Computed values

wurtzite InN [No. 186], Ta replacing In (Ta_{In}), in the q = +2 charge state
functional: PBEsol
remark: from a small supercell, whose images affect the defect strongly; the host's gap nearly or wholly closes in this functional
on-site force constant of Ta (softest direction): 32.6 eV/Å²
on-site force constant of Ta (intermediate direction): 34.2 eV/Å²
on-site force constant of Ta (stiffest direction): 34.2 eV/Å²